First-principles data

| Crystal | Space group | System | Functional | Result |
|---|---|---|---|---|
| NbMnSr₂O₆ | #87 | - | r²SCAN | net spin moment 0.0 Bohr magnetons per atom |
| MgCd2ZnSe4 | I-4 | (110) surface, ending in Se over MgCd, from the bulk band edges | r2SCAN+rVV10 | valence band maximum below the vacuum level 6.0 eV |
| C₇H₈CuIN₂O(01-1) | #2 | terminated by H (out of OH₂), with OH (out of OH₂) and CH beneath | r2SCAN+rVV10 | scalar surface stress ½ Tr f (positive if tensile) 0.1 N/m |
| Sr₂CoP₂O₈(100) | #14 | terminated by half a layer of Sr₂O₂, with PO beneath, from the bulk band edges | HSE06 | valence band maximum below the vacuum level 5.8 eV |